First-principles data

Within DFT-r2SCAN, the (010) surface of Y3Ge5 (Fdd2) (ending in Ge over Y) is found to have a work function of 3.96 eV.
Within DFT-r2SCAN, the (001) surface of Sr2MnReO6 (strontium manganese rhenium oxide) (P21/c) (top layer a half-occupied layer of Sr2O2, then 2 O, MnRe, 2 O, Sr2O2 and 2 O) is found to have a work function of 2.11 eV.
The (10-11) surface of Sc2BiSb (scandium bismuth antimonide) (P63/mmc) (top layer a half-occupied layer of Sb, then Bi) was studied in r2SCAN+rVV10, where its work function equals 4.67 eV.
The (112) surface of TiLaAsO2 (Cmcm) (top layer O, then La) was studied in DFT-r2SCAN, where its work function equals 3.91 eV.
The (110) surface of La3ZnO (lanthanum zinc oxide) (Imma) (top layer O, then La) was studied in r2SCAN+rVV10, where its work function equals 3.19 eV.
Within DFT-r2SCAN, the (105) surface of Mg5AgIn4 (P4/mmm) (ending in Mg5AgIn4 over Mg5AgIn4) is found to have a work function of 3.88 eV.
Within DFT-r2SCAN, the (101) surface of Nb2GeSiSb2 (P-4m2) (top layer a half-occupied layer of Sb, then Ge) is found to have a work function of 4.60 eV.
Within r2SCAN+rVV10, the (01-12) surface of HgSnSe (mercury tin selenide) (P3m1) (top layer Sn, then Se) is found to have a work function of 3.88 eV.
Within DFT-r2SCAN, the (10-10) surface of CoNb3S6 (cobalt niobium sulfide) (P6322) (top layer Nb2S4, then CoNb2S4) is found to have a work function of 4.37 eV.
The (110) surface of Mn2Fe21B6 (manganese iron boride) (Fm-3m) (top layer Fe, then 4 Fe) was studied in DFT-r2SCAN, where its work function equals 4.24 eV.
The (100) surface of intermetallic CaLaPdAu (Amm2) (top layer LaAu, then CaPd) was studied in DFT-r2SCAN, where its work function equals 3.01 eV.
Within DFT-r2SCAN, the (101) surface of TiGeSb (P4/nmm) (top layer Sb, then Ge) is found to have a work function of 4.71 eV.
The (0001) surface of C14 Laves phase Fe2Ti (P63/mmc) (top layer Ti, then 3 Fe) was studied in DFT-r2SCAN, where its work function equals 3.07 eV.
The (110) surface of intermetallic TaNi4Pd (F-43m) (top layer a half-occupied layer of Ni, then TaNi2Pd) was studied in DFT-r2SCAN, where its work function equals 4.36 eV.
Within DFT-r2SCAN, the (101) surface of Sc4TiN5 (scandium titanium nitride) (I4/mmm) (top layer a half-occupied layer of Sc, then N, Sc, N, Sc, N and Sc) is found to have a work function of 2.91 eV.
Within DFT-r2SCAN, the (001) surface of YPt2Si2 (yttrium platinum silicide) (P4/nmm) (top layer Y, then Pt) is found to have a work function of 2.89 eV.
The (110) surface of Hf4NbC4 (hafnium niobium carbide) (I4/m) (top layer Nb, then HfC) was studied in DFT-r2SCAN, where its work function equals 2.82 eV.
The (11-21) surface of LaPt3Al2 (P6/mmm) (ending in Pt over LaPt2Al2) was studied in DFT-r2SCAN, where its work function equals 4.08 eV.
Within DFT-r2SCAN, the (112) surface of Fe10Si (iron silicide) (C2/m) (top layer Fe10Si, then Fe10Si) is found to have a work function of 4.78 eV.
Within r2SCAN+rVV10, the (10-1) surface of HgAs2 (mercury arsenide) (C2/m) (top layer As, then As) is found to have a work function of 4.56 eV.
Within DFT-r2SCAN, the (001) surface of Mg2Si5N8 (Cc) (top layer Si, then Mg) is found to have a work function of 5.27 eV.
The (001) surface of MgPdSi (magnesium palladium silicide) (P21/c) (top layer a half-occupied layer of Pd, then Pd) was studied in DFT-r2SCAN, where its work function equals 4.24 eV.
Within DFT-r2SCAN, the (110) surface of intermetallic Ag8In (I4/mmm) (top layer Ag2In, then 3 Ag) is found to have a work function of 4.20 eV.
Within DFT-r2SCAN, the (111) surface of B2 InRh (top layer In, then Rh) is found to have a work function of 4.37 eV.
The (001) surface of BiHgN (P-1) (ending in Bi over Bi and N) was studied in r2SCAN+rVV10, where its work function equals 4.20 eV.
The (100) surface of AlCr2Se4 (aluminum chromium selenide) (Fd-3m) (top layer a half-occupied layer of Al, then Cr2Se4) was studied in DFT-r2SCAN, where its work function equals 4.82 eV.
Within DFT-r2SCAN, the (100) surface of L21 SnNi2Mg (top layer a half-occupied layer of Ni, then MgSn) is found to have a work function of 4.23 eV.
The (100) surface of G-phase Al12Mn (top layer 4 Al, then MnAl4) was studied in DFT-r2SCAN, where its work function equals 4.02 eV.
Within DFT-r2SCAN, the (10-10) surface of Ba5Al5Si (P-6m2) (ending in half a plane of Ba over Al) is found to have a work function of 2.09 eV.
The (101) surface of intermetallic MoBe12 (I4/mmm) (top layer a half-occupied layer of Be, then Be and 4 Be) was studied in DFT-r2SCAN, where its work function equals 4.72 eV.
The (110) surface of intermetallic Ho4NiGa12 (Im-3m) (top layer 2 Ga, then Ho2Ga2) was studied in DFT-r2SCAN, where its work function equals 4.00 eV.
The (110) surface of intermetallic La5Sn3 (I4/mcm) (top layer a half-occupied layer of La, then La2Sn2) was studied in DFT-r2SCAN, where its work function equals 2.96 eV.